DFT results

crystal	symmetry	case	theory	remark	result
Ru7Ir3	P-6m2	-	SOGGA	-	average DOS within approximately ±0.2 eV of the Fermi level 0.785 states/eV per atom
Ca2In	Cmcm	at 3 GPa	PBEsol	-	average DOS within approximately ±0.2 eV of the Fermi level 0.740 states/eV per atom
TiAg2Al	P4/mmm	-	HISS	-	average DOS within approximately ±0.2 eV of the Fermi level 0.340 states/eV per atom; electron spin polarization in an energy window around E_F 2.38 %; Hill shear modulus 33.38 GPa; Hill Young's modulus E_H 89.90 GPa; elastic modulus C11 157.8 GPa; elastic modulus C12 46.55 GPa
Y3PbC	Pm-3m	+1.6% biaxial strain in the (110) plane, other dimensions held	r2SCAN	-	average DOS within approximately ±0.2 eV of the Fermi level 0.476 states/eV per atom; energy difference ΔE with respect to the unstrained lattice 7.356 meV per atom; average in-plane stress (σ_xx + σ_yy)/2 (tensile > 0) 3.080 GPa
GaAl2C	P63/mmc	-	vdW-DF-C09	-	average DOS within approximately ±0.2 eV of the Fermi level 0.247 states/eV per atom
MoCo2NiSi5	Cm	+0.5% uniaxial strain along [001]	OFR2	-	average DOS within approximately ±0.2 eV of the Fermi level 0.128 states/eV per atom
ScFeC2	Amm2	on the lattice of ErFeC2	PBEsol+SOC	-	average DOS within approximately ±0.2 eV of the Fermi level 0.613 states/eV per atom; highest spin magnetic moment among all atomic sites 0.730 μ_B; largest single-atom μ_orb (magnitude) 0.020 μ_B
Ca3In	Cmcm	-	r2SCAN	-	average DOS within approximately ±0.2 eV of the Fermi level 0.802 states/eV per atom
Y4AlS3	I4/mmm	on the lattice of Y4InS3	HSE06	-	average DOS within approximately ±0.2 eV of the Fermi level 0.226 states/eV per atom; Hill shear modulus 48.23 GPa; Hill Young's modulus E_H 117.4 GPa; elastic modulus C11 162.7 GPa; elastic modulus C12 20.68 GPa; elastic modulus C13 20.51 GPa
GeSb3	R-3m	-	MS2	-	average DOS within approximately ±0.2 eV of the Fermi level 0.439 states/eV per atom
FeGa6Ge2	P-62m	-	HSE06	-	average DOS within approximately ±0.2 eV of the Fermi level 0.243 states/eV per atom
Sc5Sb4Se	I4/m	+1.5% uniaxial strain along [100], other dimensions held	LDA	-	average DOS within approximately ±0.2 eV of the Fermi level 0.297 states/eV per atom
Fe3Co3Pt4	P3m1	-	HSE06	-	average DOS within approximately ±0.2 eV of the Fermi level 0.329 states/eV per atom; electron spin polarization in an energy window around E_F -21.31 %; highest spin magnetic moment among all atomic sites 3.462 μ_B
Sc3Se2S2	C2/m	-1% uniaxial strain along [010]	PBEsol	-	average DOS within approximately ±0.2 eV of the Fermi level 0.449 states/eV per atom; energy difference ΔE with respect to the unstrained lattice 0.751 meV per atom; axial stress under uniaxial loading (tensile positive) -1.030 GPa
AgCdSeF	P4/nmm	-	TM	-	average DOS within approximately ±0.2 eV of the Fermi level 0.120 states/eV per atom
La2CrCo3P4	P-4m2	-	rMGGAC	doubtful	average DOS within approximately ±0.2 eV of the Fermi level 0.433 states/eV per atom; electron spin polarization in an energy window around E_F 14.32 %; highest spin magnetic moment among all atomic sites 3.544 μ_B